Computed values

At the r²SCAN+rVV10 level, the reaction Ge-Se + HCl → Ge-Cl + H-Se of one molecule with one Ge-Se bond in GeSe with an amorphous structure (at one 2.4 Å bond picked as typical, with the attacked Ge bonded to 2 Se and 2 Ge, and the leaving Se to 2 Ge at an angle of 96° to the bond, with the molecule beside it, before it reacts) (remark: a learned potential made the glass) shows a net charge on the attacked Ge by Bader partitioning of 0.44 e, a Bader effective charge of the departing Se atom of -0.50 e, a net Bader charge on the reacting molecule's Cl of -0.46 e and a QTAIM charge of the transferred H atom of 0.32 e.